r2SCAN and r2SCAN+rVV10 predicts that Cd2SeTe2Zn (Cmc2_1) (remark: signs depend on the cell's orientation) has an ions' part of the Pockels coefficient (r33) of 0.63 pm/V, an ions' part of the Pockels coefficient (r13) of -0.60 pm/V, an ions' part of the Pockels coefficient (r23) of -0.57 pm/V, an ions' part of the Pockels coefficient (r42) of -0.41 pm/V and an ions' part of the Pockels coefficient (r51) of -0.34 pm/V.

r2SCAN and r2SCAN+rVV10 gives AsGa3Se3 (Cm) (remark: signs depend on the cell's orientation) an ions' part of the Pockels coefficient (r42) of 0.11 pm/V, an ions' part of the Pockels coefficient (r23) of 0.09 pm/V, an ions' part of the Pockels coefficient (r31) of -0.01 pm/V, an ions' part of the Pockels coefficient (r11) of 0.52 pm/V, an ions' part of the Pockels coefficient (r53) of -0.11 pm/V and an ions' part of the Pockels coefficient (r21) of 0.19 pm/V.

r2SCAN and r2SCAN+rVV10 gives MoS4W (Amm2) (remark: signs depend on the cell's orientation) an ions' part of the Pockels coefficient (r13) of -0.08 pm/V, an ions' part of the Pockels coefficient (r51) of -0.07 pm/V, an ions' part of the Pockels coefficient (r33) of 0.12 pm/V, an ions' part of the Pockels coefficient (r23) of 0.04 pm/V and an ions' part of the Pockels coefficient (r42) of 0.01 pm/V.

r2SCAN meta-GGA predicts that Ba2YScO5 (Cmc21) (remark: signs depend on the cell's orientation) has an ions' part of the Pockels coefficient (r13) of 1.22 pm/V, an ions' part of the Pockels coefficient (r42) of 1.10 pm/V, an ions' part of the Pockels coefficient (r23) of 1.09 pm/V, an ions' part of the Pockels coefficient (r51) of 0.26 pm/V and an ions' part of the Pockels coefficient (r33) of 0.52 pm/V.